First-principles data

Formula & Symmetry & System & Functional & Remark & Result \\
\hline
V2MoTe6 & C2/m, no. 12 & uniaxial [100] strain of -0.75% & rVV10 & - & energy relative to the unstrained structure 0.135 meV/atom; σ (uniaxial, tension positive) -0.187 GPa \\
BaCrS2 & P4/nmm, no. 129 & (001) plane strained biaxially by -3% & MACE-MPA-0 (machine-learned potential) & - & energy relative to the unstrained structure 18.68 meV/atom; average in-plane stress (tensile positive) -4.285 GPa \\
27H-SiC & P3m1 & +1% uniaxial strain along [11-20] & PBEsol & - & energy relative to the unstrained structure 1.469 meV/atom; σ (uniaxial, tension positive) 4.524 GPa \\
AuCu I & - & uniaxial [110] strain of +0.8% & PET-MAD-S 1.6 (machine-learned potential) & - & energy relative to the unstrained structure 0.128 meV/atom; σ (uniaxial, tension positive) 0.359 GPa \\
CaSiP2O8 & C2/c, no. 15 & uniaxial [001] strain of -1.2% & PBEsol & - & energy relative to the unstrained structure 0.745 meV/atom; σ (uniaxial, tension positive) -1.615 GPa \\
Ag3PS4 & Pmn21 & -2.4% uniaxial strain along [010] & PET-OMat-S+D3(BJ) (machine-learned potential) & - & energy relative to the unstrained structure 2.111 meV/atom; σ (uniaxial, tension positive) -1.252 GPa \\
Cs4Li3AgTi2Te8 & C2, no. 5 & (001) plane strained biaxially by -2% & PET-OMat-S (machine-learned potential) & - & energy relative to the unstrained structure 2.566 meV/atom; average in-plane stress (tensile positive) -0.549 GPa \\
ZnSiO3 (zinc metasilicate) & R32, no. 155 & (0001) plane strained biaxially by -1% & PBEsol & - & energy relative to the unstrained structure 3.168 meV/atom; average in-plane stress (tensile positive) -5.358 GPa \\
AgGaSe2O8 & C2/m, no. 12 & uniaxial [001] strain of +1.2% & MACE-MPA-0 (machine-learned potential) & - & energy relative to the unstrained structure 0.246 meV/atom; σ (uniaxial, tension positive) 0.427 GPa \\
TiSe (titanium monoselenide) & Pnma, no. 62 & (001) plane strained biaxially by -2.4% & SevenNet-0 (machine-learned potential) & - & energy relative to the unstrained structure 8.125 meV/atom; average in-plane stress (tensile positive) -3.021 GPa \\
4BS (Pb5SO8) & - & (001) plane strained biaxially by +1% & PBEsol & - & energy relative to the unstrained structure 0.600 meV/atom; average in-plane stress (tensile positive) 0.522 GPa \\
Fe3Pd3Pt2Ni2 & Pm, no. 6 & +5.4% [100]/[010] shear strain & EAM (force field) & - & energy relative to the unstrained structure 9.003 meV/atom; shear stress component 4.143 GPa \\
Zr3TiO8 & P-43m & -1.2% biaxial strain in the (001) plane & PBEsol & - & energy relative to the unstrained structure 4.582 meV/atom; average in-plane stress (tensile positive) -5.479 GPa \\
ScAuAl & P-62c, no. 190 & (10-10) biaxial strain, ε_∥ = +1.6%, ε_⊥ = 0 & HSE06 & doubtful: the k-mesh, or the interpolation on it, may be too coarse & energy relative to the unstrained structure 7.237 meV/atom \\
InF3 (indium(III) fluoride) & R-3c, no. 167 & (0001) plane strained biaxially by -0.75% & optB88-vdW & - & energy relative to the unstrained structure 0.225 meV/atom; average in-plane stress (tensile positive) -0.410 GPa \\
In4AlGa5As8Bi2 & C2, no. 5 & +1.5% [010]/[100] shear strain & PET-MAD-S 1.6 (machine-learned potential) & - & energy relative to the unstrained structure 0.704 meV/atom; shear stress component 0.580 GPa \\
In5Al3P4Sb4 & R3m, no. 160 & (0001) plane strained biaxially by +0.8% & PET-OMat-S+D3(BJ) (machine-learned potential) & - & energy relative to the unstrained structure 1.147 meV/atom; average in-plane stress (tensile positive) 0.819 GPa \\
Nb2S3Te & - & sheet, uniaxial strain ε_xx = +0.8%, x ∥ shortest lattice vector & PET-OMat-S (machine-learned potential) & - & energy relative to the unstrained structure 0.310 meV/atom; σ_2D (uniaxial, tensile positive) 0.362 N/m \\
InGaZnO4 (IGZO) & R3m, no. 160 & (11-20) plane strained biaxially by +3% & PBEsol & - & energy relative to the unstrained structure 15.62 meV/atom; average in-plane stress (tensile positive) 7.381 GPa \\
C10H24P2O4 & C2/m, no. 12 & uniaxial [001] strain of +2% & PET-MAD-S 1.6+D3(BJ) (machine-learned potential) & - & energy relative to the unstrained structure 0.083 meV/atom; σ (uniaxial, tension positive) 0.098 GPa \\
Cs3AuGe4 & Pmmn, no. 59 & -1.5% strain along [010], no Poisson relaxation & PBEsol & - & energy relative to the unstrained structure 0.672 meV/atom; σ (uniaxial, tension positive) -0.387 GPa \\
Y6N5F & C2/m, no. 12 & (001) plane strained biaxially by -1% & PET-MAD-S 1.6 (machine-learned potential) & - & energy relative to the unstrained structure 2.729 meV/atom; average in-plane stress (tensile positive) -3.109 GPa \\
cubic potassium tantalum oxide & - & (110) plane strained biaxially by -1% & PBEsol & - & energy relative to the unstrained structure 3.468 meV/atom; average in-plane stress (tensile positive) -4.227 GPa \\
Cd4ZnSTeSe3 & C2, no. 5 & uniaxial [010] strain of +2.4% & r²SCAN & - & energy relative to the unstrained structure 1.465 meV/atom; σ (uniaxial, tension positive) 0.771 GPa \\
Mn3N2 & I4/mmm & +3% uniaxial strain along [001] & PBEsol & not the ground state; doubtful & energy relative to the unstrained structure 8.777 meV/atom \\
Cd2AuZn3 & R-3m & +1% biaxial strain in the (0001) plane & r²SCAN & doubtful & energy relative to the unstrained structure 1.083 meV/atom \\
SrCaZnP2 & Cmc21 & -1% biaxial strain in the (001) plane & r²SCAN & - & energy relative to the unstrained structure 1.773 meV/atom; average in-plane stress (tensile positive) -1.172 GPa \\
Mg2ZnHgSe4 & Cm, no. 8 & uniaxial [100] strain of +2% & MACE-MPA-0 (machine-learned potential) & - & energy relative to the unstrained structure 2.089 meV/atom; σ (uniaxial, tension positive) 1.236 GPa \\
HfSnO4 & Pmn21 & +3% uniaxial strain along [001] & r2SCAN+rVV10 & - & energy relative to the unstrained structure 4.439 meV/atom; σ (uniaxial, tension positive) 4.120 GPa \\
Pd7Al & I4/mmm, no. 139 & (001) biaxial strain, ε_∥ = +1.6%, ε_⊥ = 0 & GFN1-xTB (tight binding) & - & energy relative to the unstrained structure 7.379 meV/atom; average in-plane stress (tensile positive) 4.201 GPa \\
InGa6Sb5As2 & R3m, no. 160 & (0001) plane strained biaxially by -3% & SevenNet-0 (machine-learned potential) & - & energy relative to the unstrained structure 12.95 meV/atom; average in-plane stress (tensile positive) -2.479 GPa \\
keatite (silicon dioxide) & P4_32_12, no. 96 & +1.2% [001]/[110] shear strain & Vashishta (force field) & - & energy relative to the unstrained structure -0.757 meV/atom; shear stress component 0.102 GPa \\